According to GGA-PBEsol, PbNbO3 (space group Pm-3m, #221) has a volume per atom of 13.2 Å³ per atom.